Computed values

At the rev-vdW-DF2 level, Si(CH₃)₂(OC(CH₃)(CHC(CH₃)(O))) on a (111)-oriented nickel surface shows a Si–C bond distance in the adsorbate of 1.89 Å.